Computed values

Formula  Symmetry  Case  Theory  Remark  Result  experimental value
Zr3Ga3Al2  Pmmm  -0.75% biaxial strain in the (100) plane  r2SCAN-L  -  volume 18.0 Å³/atom  -
BaMg2Ag3  P4/mmm  -  r2SCAN meta-GGA  doubtful  density of states within about 0.2 eV of the Fermi level 0.408 states/eV per atom  -
GdAgOTe  P4/nmm  -  optB86b-vdW+U  -  net magnetic moment 1.75 μB/atom  -
Ge5C7  Cm  -2.4% biaxial strain in the (001) plane  rSCAN  -  density of states within about 0.4 eV of the Fermi level 0.182 states/eV per atom  -
NaBaAgSnS4  I-4  -  PET-OMat-S (machine-learned potential)  -  lowest optical phonon at the zone centre (negative if imaginary) 21.70 cm⁻¹  -
Ta3Pd  Cmmm  at 12 GPa  EAM (force field)  doubtful: it relaxed to a cell whose proportions differ from the given one's by over 8%  volume 16.6 Å³/atom  -
Sb  C2/m  -  BEEF-vdW  -  bulk modulus 27 GPa  Sb (R-3m): bulk modulus 39.7 GPa
Pb2NiO3F  P4/nmm  -  optB86b-vdW  doubtful: the cells may be in different spin or electronic states, so their differences needn't come from the stated change  density of states within about 0.4 eV of the Fermi level 0.317 states/eV per atom; spin polarisation near the Fermi level 5.54 %  -
CsScMnI6  P312  +3% biaxial strain in the (0001) plane  B1WC  -  calculated band gap 3.07 eV  -
Na2LiSbSe4  I-4  -  DD-r2SCANH  -  onset of strong absorption (10 per μm) 3.574 eV; reflectance at 589 nm 15.62 %; refractive index at 589 nm 2.307; extinction coefficient at 589 nm 0.000; refractive index at 193 nm 2.592; extinction coefficient at 193 nm 1.705  -
TaTi2  Fd-3m  -  WC  -  density of states within about 0.2 eV of the Fermi level 1.841 states/eV per atom; spin polarisation near the Fermi level 8.30 %; largest spin moment on one atom 0.510 μB  -
PbCaFeN2  C2/m  -  PET-OMat-S (machine-learned potential)  -  formation energy -0.25 eV/atom  -